First-principles data

We ran DFT-r2SCAN on CaO12Pd3Ti4 (I23, cubic) and found that its magnetic moment is 0.00 μB/atom.
We ran r2SCAN+U on Cr2Ga3O12Y3 (Ia-3d, cubic) (remark: the magnetic order is undecided) and found that its magnetic moment is 0.00 μB/atom.
When CoMn3N4 (C2/m, monoclinic) is calculated with DFT-r2SCAN, the magnetic moment is 0.00 μB/atom.
We ran DFT-r2SCAN on Sb6Sn5 (R-3m, rhombohedral) and found that its magnetic moment is 0.00 μB/atom.
When AlB6Nb2 (P6/mmm, hexagonal) is calculated with DFT-r2SCAN, the magnetic moment is 0.00 μB/atom.
When gallium vanadate (I41md, tetragonal) is calculated with r2SCAN+U, the magnetic moment is 0.00 μB/atom.
We ran DFT-r2SCAN on LiSiS (P-3m1) and found that its magnetic moment is 0.00 μB/atom.
We ran DFT-r2SCAN on BaO3Pd2 (I41/amd, tetragonal) and found that its magnetic moment is 0.00 μB/atom.
When GaPt2Se2 (P63/mmc, hexagonal) is calculated with rev-vdW-DF2, the magnetic moment is 0.00 μB/atom.
We ran r2SCAN+U on α-platinum dioxide (P-3m1, trigonal) and found that its magnetic moment is 0.00 μB/atom.
When AlAsGe2In2Li2 (Cmc21, orthorhombic) is calculated with DFT-r2SCAN, the magnetic moment is 0.00 μB/atom.
We ran DFT-r2SCAN on AsPt7S13 (P2/m, monoclinic) and found that its magnetic moment is 0.00 μB/atom.
When wolframite-type manganese molybdate is calculated with r2SCAN+U, the magnetic moment is 0.00 μB/atom.
When GaMgN3Ti (Cc, monoclinic) is calculated with DFT-r2SCAN, the magnetic moment is 0.00 μB/atom.
When Bi2CdIr2Th (P-4m2, tetragonal) is calculated with r2SCAN+rVV10, the magnetic moment is 0.00 μB/atom.
When BBrMg2N2 (P-6m2, hexagonal) is calculated with DFT-r2SCAN, the magnetic moment is 0.00 μB/atom.
We ran r2SCAN+U on F6Ni2Pb (P-31m, trigonal) (remark: the magnetic order is undecided) and found that its magnetic moment is 0.00 μB/atom.
We ran DFT-r2SCAN on LuMnGa (Pnma) and found that its magnetic moment is 0.00 μB/atom.
When InPTe4Zn4 (R3m, rhombohedral) is calculated with HSE06+D3, the magnetic moment is 0.00 μB/atom.
When AlTa2O6 (P42/mnm) is calculated with r2SCAN+rVV10, the magnetic moment is 0.00 μB/atom.
We ran DFT-r2SCAN on M'-dysprosium tantalate (remark: 4f moments left out) and found that its magnetic moment is 0.00 μB/atom.
When GeSiC2 (Pmc21) is calculated with DFT-r2SCAN, the magnetic moment is 0.00 μB/atom.
When AlIr3La2 (R-3m, rhombohedral) is calculated with DFT-r2SCAN, the magnetic moment is 0.00 μB/atom.
We ran r2SCAN+rVV10 on ordered Ge0.5Si0.5 (P3112, trigonal) and found that its magnetic moment is 0.00 μB/atom.
When CaSb2O4 (C2/m) is calculated with HSEsol, the magnetic moment is 0.00 μB/atom.
We ran DFT-PBEsol on HfMo5Nb6 (P4/mmm, tetragonal) and found that its magnetic moment is 0.00 μB/atom.
We ran DFT-r2SCAN on Nb2O12Sr2ThW (C2/c, monoclinic) and found that its magnetic moment is 0.00 μB/atom.
We ran r2SCAN+U on O6Ti2V (P42/mnm, tetragonal) and found that its magnetic moment is 0.00 μB/atom.
We ran DFT-r2SCAN on Mn3SiW2 (P63/mmc, hexagonal) and found that its magnetic moment is 0.00 μB/atom.
We ran r2SCAN+rVV10 on SrGe2S2 (P-3m1) and found that its magnetic moment is 0.00 μB/atom.
When K2MgGeO4 (Pca21) is calculated with DFT-HSE06, the magnetic moment is 0.00 μB/atom.
When As3Cu2O12Zn3 (P-1, triclinic) is calculated with r2SCAN+U (remark: the magnetic order is undecided), the magnetic moment is 0.05 μB/atom.